Calculated properties

## potassium electro-sodalite (Al3K4Si3O12)
DFT-r2SCAN results
K 3p orbital occupancy per atom: 6.0
occupied K 3p band centre relative to the VBM: -15.43 eV
Al 3p orbital occupancy per atom: 0.7
occupied Al 3p band centre relative to the VBM: -7.59 eV
Si 3p orbital occupancy per atom: 0.9
occupied Si 3p band centre relative to the VBM: -8.09 eV

## CuSrBa2 [#63]
r²SCAN+rVV10 results
Ba 5p orbital occupancy per atom: 6.0
mean energy of the filled barium 5p states measured from the Fermi level: -14.46 eV
Cu 3d orbital occupancy per atom: 9.9
mean energy of the filled copper 3d states measured from the Fermi level: -2.76 eV

## Cr8Co3NiS16 [#25]
DFT-r2SCAN results
S 3p orbital occupancy per atom: 4.7
occupied S 3p band centre relative to the VBM: -3.45 eV

## Bi2MnTeO8 [C2/m]
r²SCAN+U results
Te 5s orbital occupancy per atom: 0.7
mean energy of the filled tellurium 5s states measured from the Fermi level: -10.57 eV
Te 5p orbital occupancy per atom: 1.3
mean energy of the filled tellurium 5p states measured from the Fermi level: -6.32 eV
O 2p orbital occupancy per atom: 5.0
mean energy of the filled oxygen 2p states measured from the Fermi level: -3.44 eV

## SnCe3Na3S8 [#166]
r²SCAN+rVV10 results
Ce 4f orbital occupancy per atom: 1.2
mean energy of the filled cerium 4f states measured from the Fermi level: -0.44 eV

## Ca6N3H2 [#12]
DFT-r2SCAN results
N 2p orbital occupancy per atom: 4.9
occupied N 2p band centre relative to the VBM: -1.29 eV
H 1s orbital occupancy per atom: 1.6
occupied H 1s band centre relative to the VBM: -3.87 eV

## Pd2Ni [#62]
DFT-r2SCAN results
Ni 3d orbital occupancy per atom: 8.6
mean energy of the filled nickel 3d states measured from the Fermi level: -2.25 eV
Pd 4d orbital occupancy per atom: 9.3
mean energy of the filled palladium 4d states measured from the Fermi level: -2.88 eV

## U2N2Te [I4/mmm]
DFT-r2SCAN results
Te 5s orbital occupancy per atom: 1.6
mean energy of the filled tellurium 5s states measured from the Fermi level: -11.50 eV
Te 5p orbital occupancy per atom: 4.3
mean energy of the filled tellurium 5p states measured from the Fermi level: -3.04 eV

## Pu3URb4S8 [#166]
r²SCAN+rVV10 results
Rb 4p orbital occupancy per atom: 6.0
occupied Rb 4p band centre relative to the VBM: -12.13 eV
U 6d orbital occupancy per atom: 2.0
U 5f orbital occupancy per atom: 3.1
occupied U 5f band centre relative to the VBM: -0.50 eV
Pu 6d orbital occupancy per atom: 2.0

## SnRhRuHf [#119]
DFT-r2SCAN results
Sn 5s orbital occupancy per atom: 1.2
mean energy of the filled tin 5s states measured from the Fermi level: -8.98 eV
Sn 5p orbital occupancy per atom: 2.7
mean energy of the filled tin 5p states measured from the Fermi level: -4.35 eV

## Ga6Ce [#125]
DFT-r2SCAN results
Ga 4p orbital occupancy per atom: 2.0
mean energy of the filled gallium 4p states measured from the Fermi level: -3.63 eV

## AlLa2Si [#11]
DFT-r2SCAN results
La 5d orbital occupancy per atom: 2.1
mean energy of the filled lanthanum 5d states measured from the Fermi level: -1.53 eV
La 4f orbital occupancy per atom: 0.1
mean energy of the filled lanthanum 4f states measured from the Fermi level: -1.26 eV
Al 3p orbital occupancy per atom: 2.1
mean energy of the filled aluminum 3p states measured from the Fermi level: -1.86 eV

## NpBi3K3S8 [#166]
r²SCAN+rVV10 results
Np 5f orbital occupancy per atom: 3.9
occupied Np 5f band centre relative to the VBM: -0.71 eV
S 3p orbital occupancy per atom: 4.8
occupied S 3p band centre relative to the VBM: -2.13 eV

## CrHgF6 [#2]
r²SCAN+U results
Hg 5d orbital occupancy per atom: 9.9
occupied Hg 5d band centre relative to the VBM: -4.20 eV
Cr 3d orbital occupancy per atom: 3.6
occupied Cr 3d band centre relative to the VBM: -3.36 eV
F 2p orbital occupancy per atom: 5.6
occupied F 2p band centre relative to the VBM: -3.25 eV

## V2OsRbO8 [#2]
DFT-r2SCAN results
Rb 4p orbital occupancy per atom: 6.0
occupied Rb 4p band centre relative to the VBM: -9.17 eV
Os 5d orbital occupancy per atom: 5.1
occupied Os 5d band centre relative to the VBM: -4.59 eV
V 3d orbital occupancy per atom: 3.0
occupied V 3d band centre relative to the VBM: -4.05 eV

## Ni5Cr [#38]
DFT-r2SCAN results
Cr 3d orbital occupancy per atom: 5.1
mean energy of the filled chromium 3d states measured from the Fermi level: -2.43 eV
Ni 3d orbital occupancy per atom: 8.8
mean energy of the filled nickel 3d states measured from the Fermi level: -2.28 eV